Computed values

[r²SCAN+rVV10] CuTaF6 [C2/m]: field gradient Vzz (Cu) = -4.33 ×10²¹ V/m², field gradient's asymmetry (Cu) = 0.52, quadrupole coupling size (Cu) = 23.0 MHz, highest NQR line (Cu) = 12.0 MHz, field gradient Vzz (Ta) = 19.6 ×10²¹ V/m², field gradient's asymmetry (Ta) = 0.65
[DFT-r2SCAN] VWRu2 [P4/mmm]: field gradient Vzz (Ru) = -1.22 ×10²¹ V/m², field gradient's asymmetry (Ru) = 0.00, quadrupole coupling size (Ru) = 13.6 MHz, highest NQR line (Ru) = 4.08 MHz
[DFT-r2SCAN] AgRhPuO6 [C2/c]: field gradient Vzz (Ag) = -4.22 ×10²¹ V/m², field gradient's asymmetry (Ag) = 0.57, field gradient Vzz (Rh) = -6.33 ×10²¹ V/m², field gradient's asymmetry (Rh) = 0.57
[r²SCAN+rVV10] BaBi2CuS4 [Cmcm]: field gradient Vzz (Ba) = -5.89 ×10²¹ V/m², field gradient's asymmetry (Ba) = 0.41, quadrupole coupling size (Ba) = 33.6 MHz, highest NQR line (Ba) = 17.3 MHz, field gradient Vzz (Bi) = -47.0 ×10²¹ V/m², field gradient's asymmetry (Bi) = 0.08
[DFT-r2SCAN] ScTaRu2 [Pmma]: field gradient Vzz (Sc) = -0.91 ×10²¹ V/m², field gradient's asymmetry (Sc) = 0.56, quadrupole coupling size (Sc) = 4.83 MHz, highest NQR line (Sc) = 1.00 MHz, field gradient Vzz (Ta) = 6.40 ×10²¹ V/m², field gradient's asymmetry (Ta) = 0.24
[DFT-r2SCAN] Sc2CrFe5B2 [P4212]: field gradient Vzz (Sc) = 3.29 ×10²¹ V/m², field gradient's asymmetry (Sc) = 0.74, quadrupole coupling size (Sc) = 17.5 MHz, highest NQR line (Sc) = 3.53 MHz, field gradient Vzz (Cr) = -3.27 ×10²¹ V/m², field gradient's asymmetry (Cr) = 0.00
[r²SCAN+rVV10] PbS [Cmcm]: field gradient Vzz (Pb) = -24.7 ×10²¹ V/m², field gradient's asymmetry (Pb) = 0.12, field gradient Vzz (S) = 0.63 ×10²¹ V/m², field gradient's asymmetry (S) = 0.87, quadrupole coupling size (S) = 1.05 MHz, highest NQR line (S) = 0.589 MHz
[DFT-r2SCAN] PtSO4 [C2/c]: field gradient Vzz (S) = 0.94 ×10²¹ V/m², field gradient's asymmetry (S) = 0.04, quadrupole coupling size (S) = 1.58 MHz, highest NQR line (S) = 0.788 MHz
[DFT-r2SCAN] Sr2CuNSe [P4/mmm]: field gradient Vzz (Sr) = -14.9 ×10²¹ V/m², field gradient's asymmetry (Sr) = 0.37, quadrupole coupling size (Sr) = 110 MHz, highest NQR line (Sr) = 18.1 MHz, field gradient Vzz (Cu) = -9.52 ×10²¹ V/m², field gradient's asymmetry (Cu) = 0.00
[DFT-r2SCAN] CrNi7 [P-6m2]: field gradient Vzz (Cr) = 0.06 ×10²¹ V/m², field gradient's asymmetry (Cr) = 0.00, quadrupole coupling size (Cr) = 0.235 MHz, highest NQR line (Cr) = 0.117 MHz
[DFT-r2SCAN] Ba3Bi2ZnO9 [P-3m1]: field gradient Vzz (Bi) = 8.16 ×10²¹ V/m², field gradient's asymmetry (Bi) = 0.00, quadrupole coupling size (Bi) = 83.3 MHz, highest NQR line (Bi) = 13.9 MHz, field gradient Vzz (Zn) = -0.40 ×10²¹ V/m², field gradient's asymmetry (Zn) = 0.00
[r²SCAN+rVV10] NpHfSe4 [Imma]: field gradient Vzz (Hf) = 3.14 ×10²¹ V/m², field gradient's asymmetry (Hf) = 0.49, quadrupole coupling size (Hf) = 255 MHz, highest NQR line (Hf) = 53.4 MHz